Calculated properties

Formula & Symmetry & System & measured & Method & Remark & Result \\
\hline
ZrTiNbN3 & P3m1 & - & - & MACE-MPA-0 (machine-learned potential) & - & elastic tensor component C44 155.1 GPa; ν_VRH 0.313; vL (polycrystal) 7.792 km/s; polycrystalline transverse sound velocity 4.067 km/s; Debye temperature from elastic constants 610.8 K \\
Cu2HgGeTe2SSe & Cm & - & - & PET-MAD-S 1.6 (machine-learned potential) & - & V/N 25.1 Å3/atom \\
BeHg₃Te₄ & P4̄m2, tetragonal & - & - & GGA-PBEsol & - & V/N 31.2 Å3/atom \\
PdNiGe & P4/nmm, tetragonal & under uniaxial strain of +0.5% in the [001] direction & - & SevenNet-l3i5 (machine-learned potential) & - & strain energy Es 0.159 meV atom⁻¹; stress along the uniaxial loading direction (positive for tension) 0.714 GPa \\
ordered Sc₀.₂₅In₀.₅Ga₀.₂₅N & P3m1, trigonal & - & - & r²SCAN & - & formation energy -0.63 eV per atom \\
gallium vanadate (GaVO₄) & C2/m, monoclinic & - & - & PET-MAD-S 1.6 (machine-learned potential) & - & modulus of rigidity (Hill average) 61.34 GPa; Hill Young's modulus EH 162.0 GPa; ν_VRH 0.321; vL (polycrystal) 7.186 km/s; polycrystalline transverse sound velocity 3.692 km/s; Debye temperature from elastic constants 547.7 K \\
CuAlTe2 & I-42d & - & band gap = 2.06 eV & HSE06 & - & calculated smallest direct gap 2.226 eV \\
ordered In₀.₂₅Al₀.₇₅P & Pmm2, orthorhombic & fixed InAl₃As₄ cell & - & HISS & - & lowest Γ-point phonon frequency excluding acoustic modes (imaginary reported as negative) 96.21 cm^-1 \\
PbCdSn₂S₄ & C2/m, monoclinic & - & - & GGA-PBEsol & without LO-TO splitting & maximum zone-center phonon frequency (no LO-TO splitting) 242 cm^-1 \\
Mg₂Sc₂Pt₃ & R3̄m, rhombohedral & - & - & HSE12 & - & calculated VBM–CBM gap 0.00 eV \\
SrMgZn₂H₇F & Amm2, orthorhombic & - & - & GGA-PBEsol & - & formation energy -0.42 eV per atom \\
Cu₃Y₃SeS₅ & P31m, trigonal & - & - & GGA-PBEsol & - & V/N 22.5 Å3/atom \\
Cu2ZnSiS4 & Pmn21 & - & - & PBEsol+D3 & - & formation energy -0.62 eV per atom \\
Ti₂CuGe & P4/mmm, tetragonal & - & - & HSEsol & without LO-TO splitting & maximum zone-center phonon frequency (no LO-TO splitting) 346 cm^-1 \\
Be2CdZn2S5 & R3m & at 4 GPa & - & r²SCAN & - & V/N 17.7 Å3/atom \\
HfNb₅ & C2/m, monoclinic & - & - & GGA-PBEsol & - & calculated VBM–CBM gap 0.00 eV \\